First-principles data

Compound; System; Theory; Remark; Result
gas-phase abstraction Ru(C6H6)(chd) + H → Ru(cyclo[CH2CHCHCHCHCH])(C6H6) + H2; chd: 1,3-cyclohexadiene; PW6B95-D3(BJ)//ωB97X-D3(BJ); the same calculation in ωB97M-V missed its lab check on transition metals' reaction enthalpies; enthalpy of reaction at 298 K -84.4 kJ mol⁻¹
amorphous multicomponent oxide with In, Ga and Zn cations in a mole ratio of 10:1:1; "H atom (of a hydroxyl; nearest O at 0.974 and 2.41 Å; its O has In at 2.29 Å (which has 6 O), In at 2.34 Å (6 O), In at 2.43 Å (6 O)) at interstitial H (charge +1; as a hydroxyl; nearest metals In at 2.6 Å, In at 2.7 Å, In at 2.7 Å, Ga at 2.9 Å and In at 3.0 Å)"; LAK on r²SCAN geometries; "such values missed their lab check, which had only other elements; a learned potential made the glass"; "electric quadrupole coupling constant C_Q of the ²H nucleus 0.275 MHz; EFG tensor asymmetry 0.05"
(0001)-oriented β-Si3N4 with 6.0 NH2 and 6.0 NH surface species per nm²; "band of the C-H stretch of CH3 bonded to N (the higher in wavenumber of 2 such; 2 modes per cell) at the reacting site after the step N-H* + SiMe3(NMe2) → N-SiMe2(NMe2)* + CH4, in-plane cell area of 1.5 nm²"; PBEsol; "such values missed their lab check in r2SCAN+rVV10; the product may have lower forms"; intensity-weighted average harmonic wavenumber 2910 1/cm
the gas-phase protolysis BCl3 + CH3CH(CH3)OH → BCl2OCH(CH3)2 + HCl; -; ωB97M-V//ωB97X-D3(BJ); -; "enthalpy of reaction at 298 K -72.2 kJ mol⁻¹; Gibbs free energy change for the reaction at 100 °C and 1 bar -64.5 kJ mol⁻¹; Gibbs free energy change for the reaction at 200 °C and 1 bar -61.9 kJ mol⁻¹; Gibbs free energy change for the reaction at 300 °C and 1 bar -59.2 kJ mol⁻¹; Gibbs free energy change for the reaction at 400 °C and 1 bar -56.6 kJ mol⁻¹"
tetragonal (P42/nmc) ZrO2 with Sr on 6.25% of the cation sites and compensating vacancies on 3.12% of the O sites; clamped to the polar phase's (111) plane at -2% biaxial strain, in its own lowest orientation, one quasi-random Zr30Sr2O62 cell; PBEsol; "not checked against measurements; the tetragonal cell is distorted, and is tetragonal only on average"; "smallest of the three pseudocubic lattice parameters 5.107 Å; median of the three pseudocubic lattice parameters 5.111 Å; maximum pseudocubic lattice parameter 5.154 Å"
gallium(III) arsenide (GaAs); phosphorus dopant on a gallium site (P(Ga)), N↑ − N↓ equivalent to 0 μB at q = +2 and 1 μB at q = +1; HISS; "from an extrapolated curve; such barriers missed their lab check, and real ones can be far lower"; classical barrier to electron trapping by the defect in charge state +2, from configuration-coordinate curves 0.55 eV
Sn on In's site beside a vacancy of Se in free-standing monolayer InSe; -; rev-vdW-DF2; such values missed their lab check; "(-/0) charge transition level above the VBM 1.26 eV; (-/0) charge transition level below the CBM 0.20 eV; absolute (0/-1) transition level (vacuum level = 0) -4.90 eV"
silicon (Si); sulfur–aluminum complex (S(Si)–Al(Si)), charge 0, spin 1/2, about Cs symmetry, nucleus: Si with 4 Si at 2.35 to 2.36 Å, 5.77 Å from the atom with the most spin, mean of 2 alike; HSE06; the isotropic part lacks core polarization; "isotropic part of the ²⁹Si hyperfine tensor -31.5 MHz; ²⁹Si anisotropic HFCC A_aniso (A∥ = A_iso + 2A_aniso) -1.64 MHz"